Simulation summary

compound	space group	case	theory	remark	result
amorphous oxide with a metal composition of In:Ga:Zn = 3:1:2	-	O atom (bonded to 3 In and 1 Zn; 3.85 Å from the defect) at an O vacancy holding one H (charge -1; as H on metal; the missing O was bonded to 3 In and 1 Ga; nearest metals In at 2.0 Å, Ga at 2.1 Å, In at 2.2 Å, In at 2.2 Å and Zn at 3.3 Å)	r2SCAN	such values missed their lab check; a learned potential made the glass; it may ionize in a larger cell; metals trap two of the electrons, and in HSE06 such forms are almost never as stable as charge +1	oxygen-17 quadrupolar coupling C_Q 3.45 MHz; electric field gradient asymmetry parameter 0.80
HfSiO4	I41/amd	Y on Hf's site next to Y on Hf's site, in its lowest form at each charge	HSE06	the pair may not be bound; not checked against measurements	ΔE_form at ε_vol = -1.5% (hydrostatic), q = -2, EF at VBM 406 meV; ΔE_form at ε_vol = +1.5% (hydrostatic), q = -2, EF at VBM -407 meV; formation enthalpy change of the defect in charge state -2 with -2% equibiaxial strain in the (001) plane, Fermi energy at the valence-band edge 732 meV; formation enthalpy change of the defect in charge state -2 with +2% equibiaxial strain in the (001) plane, Fermi energy at the valence-band edge -688 meV; change in defect formation energy at -1% strain under uniaxial stress along [100] for charge state -2, most favorable orientation, Fermi level at the VBM 166 meV; change in defect formation energy at +1% strain under uniaxial stress along [100] for charge state -2, most favorable orientation, Fermi level at the VBM -169 meV
Cl occupying the oxygen site in amorphous 5:1:6 In-Ga-Zn oxide	-	O site with initial bond lengths O–Zn 1.94, 1.97, 2.03 Å and O–In 2.10 Å, Fermi level at the CBM, chemical potentials from ½Cl2 and ½O2	HSE06 (relaxed in HSE06)	a learned potential made the glass; not checked against measurements; one site in one model; includes a lasting rearrangement of the glass	charged-state formation energy (q = +1) 1.25 eV
Cu	Fm-3m	ordered Sc-for-Cu substitution (1 per 16 Cu sites), neutral Cu15Sc cell of space group Im-3m, uniaxial tension along [110], other stress components relaxed	r2SCAN	-	volume change at 7.5% tensile strain 1.3 %; volume change at 10% tensile strain 1.0 %
an O vacancy with 2 N in place of 2 O beside it near the interface of amorphous HfO2 on amorphous In3GaZn2O8	-	0.1 Å into the amorphous HfO2 from interface 1	HSE06	one site in one model; shallow levels aren't counted; involves a charge at which two N have bonded as N2 or its anion; the defect moves or rebonds away from this site; includes a wider rearrangement of the stack	stable charge state at the VBM of amorphous In3GaZn2O8 6 e
N interstitial at the coincidence-site interface between θ-CuAl2(001) (Al-terminated) and WC-type TaN(0001) (Ta-terminated)	-	areal solute density 1/1.08 nm⁻², commensurate 3:15 surface cells, θ = 15°, ε(TaN) = 0.1%, -3.7%	r2SCAN	not checked against measurements; an idealized interface, with no sites tried inside the TaN; the host has moments that may be an artifact; the conductor would break within itself first; the fracture surfaces are metastable	E_seg,FS (interstitial site in bulk CuAl2, solute on the CuAl2 fracture surface, negative if favourable) -0.44 eV
gaseous As(OH)(OiPr)2	-	name: hydroxydiisopropoxyarsine	ωB97M-V without VV10//ωB97X-D3(BJ)	-	dipole moment μ 2.22 D
rhombohedral AlLaO3	-	Ti substituting for La, using elemental reference phases for the atomic chemical potentials	rev-vdW-DF2 with HSE06 band edges	not checked against measurements	formation energy (EF = Eg/2) 3.93 eV; equilibrium charge state for a mid-gap Fermi level 1 e